Within PBEsol with Hubbard-I f levels, inverse perovskite Sm3InN is found to have a calculated band gap in the Hubbard-I approximation (zero or set by a 4f level) of 0.0 eV.
AsS3 [P6] was studied in vdW-DF-cx, where its ρ equals 2.49 g/cm³ and its energy relative to competing phases equals 145 meV/atom.
Np2In5Sn [Pbam] was studied in DFT (r2SCAN), where its magnetization M equals 0.00 μ_B/atom.
BeP2O4F4 [I4122] was studied in r2SCAN+rVV10, where its ρ equals 1.28 g/cm³, its energy relative to competing phases equals 6 meV/atom and its energy of cohesion equals 5.09 eV per atom.